Calculated properties

compound & symmetry & system & theory & electron affinity [eV] \\
\hline
Ga2SiSe(110) surface & I-42d & Ga-terminated, with SiSe beneath, from the bulk band edges & HSE06 & 3.65 \\